Simulation summary

With r²SCAN, we obtain for Cu<sub>2</sub>C<sub>3</sub>S<sub>3</sub> [P-1, No. 2] a shear modulus of elasticity of 25 GPa and a Young's modulus E of 65 GPa.
With r²SCAN+rVV10, we obtain for SrPb<sub>4</sub>Bi<sub>5</sub>Cu<sub>5</sub>O<sub>10</sub>Se<sub>5</sub> [P4/n, No. 85] a shear modulus of elasticity of 26 GPa and a Young's modulus E of 67 GPa.
With r²SCAN, we obtain for Ga26KNbO5Ti9 [I4mm, No. 107] a shear modulus of elasticity of 82 GPa and a Young's modulus E of 201 GPa.
With r²SCAN, we obtain for intermetallic ScTc [Pm-3m, No. 221] a shear modulus of elasticity of 18.5 GPa and a Young's modulus E of 52.9 GPa.
With r²SCAN, we obtain for intermetallic Zr<sub>4</sub>NiPd<sub>11</sub> [Amm2, No. 38] a shear modulus of elasticity of 84 GPa and a Young's modulus E of 220 GPa.
Calculations on BaRuO<sub>3</sub> (barium ruthenium trioxide) [R-3m, No. 166] with r²SCAN yield a shear modulus of elasticity of 28 GPa and a Young's modulus E of 78 GPa.
With r²SCAN, we obtain for intermetallic TaPd<sub>2</sub>Cu [Pmmn, No. 59] a shear modulus of elasticity of 74 GPa and a Young's modulus E of 198 GPa.
Calculations on ReTeSe [P-1, No. 2] with r²SCAN+rVV10 yield a shear modulus of elasticity of 32 GPa and a Young's modulus E of 79 GPa.
With r²SCAN, we obtain for intermetallic IrPd<sub>12</sub>Pt<sub>12</sub>Cu<sub>7</sub> [P4/mmm, No. 123] a shear modulus of elasticity of 68 GPa and a Young's modulus E of 185 GPa.
Calculations on the rubidium erbium sulfide RbErS<sub>2</sub> [R-3m, No. 166] with r²SCAN yield a shear modulus of elasticity of 31 GPa and a Young's modulus E of 76 GPa.
With r²SCAN, we obtain for the strontium hafnium oxide Sr<sub>2</sub>HfO<sub>4</sub> [P4<sub>2</sub>/ncm, No. 138] a shear modulus of elasticity of 64 GPa and a Young's modulus E of 165 GPa.
With r²SCAN+U+rVV10, we obtain for the strontium nickel oxide SrNi<sub>4</sub>O<sub>8</sub> [R-3m, No. 166] a shear modulus of elasticity of 54 GPa and a Young's modulus E of 137 GPa.